DFT results

compound, symmetry, method, result
C₇H₁₅N₃O₅, P2₁, r2SCAN+rVV10, number of electrons in occupied 2p states per N atom 3.8; DOS-weighted average of E − E_VBM over occupied N 2p states -5.56 eV
C₄H₃₂N₂O₂₀P₄Zn, P1̄, HSE06, calculated electronic band gap 7.20 eV
Y₆Rh₂Bi, Immm, r2SCAN, density of states at the Fermi level 0.72 per eV per atom
TlPbPSe₄, Pna2₁, HSE06, calculated minimum vertical gap between the valence and conduction bands 1.82 eV; calculated band gap with SOC 1.68 eV; calculated direct band gap with SOC 1.68 eV